DFT results

* Cl at the Σ9 (114)[1-10] symmetric tilt grain boundary in bcc W, 1.17 solute atoms per nm²: PBEsol (remark: the same calculation in r2SCAN missed its lab check) segregation energy at the most stable site, relative to the most stable site in bulk W (negative = bound) -2.85 eV